At the r²SCAN+rVV10 level, a substrate-free Hf0.5Zr0.5O2 film 6 cation layers thick, cut parallel to the (001) plane of the monoclinic P21/c crystal (Hf and Zr in alternate planes, 2×1 cell, bare, doped with 1 Ti for Hf per 53 Å² cell, dopants in the outermost cation layer at the face with the lower vacuum level before doping) (remark: not checked against measurements; includes a lasting rearrangement of the host) shows an E_sol vs. TiO2 (rutile, consumed) and HfO2 (monoclinic, released) of -0.557 eV per Ti and a vacuum-level shift on doping at the face where the level was initially higher minus that at the face where it was initially lower of -0.35 eV.